DFT results

ordered NaCuS₀.₅Se₀.₅ (Amm2, No. 38) / GGA-PBEsol / calculated smallest direct gap: 1.039 eV
Sr₂Y₃ScO₈ (Pmn2₁, No. 31) / HSE06 / hole mass (harmonic mean over directions): 2.388 m_e / energy of mixing from SrY2O4 and SrSc2O4 in the Pnma structure: 9.431 meV/atom
CsSnCl₃ (Pnma, No. 62) / r2SCAN+D3(BJ) (remark: doubtful: it includes the strain energy of another functional's geometry) / formation energy: -1.7 eV per atom
K₂MnCl₄Br₂ (I4/mmm, No. 139), (001) biaxial strain, ε = +1.2% / MACE-MPA-0 (machine-learned potential) / lowest optical phonon at the zone centre (negative if imaginary): -26.02 cm⁻¹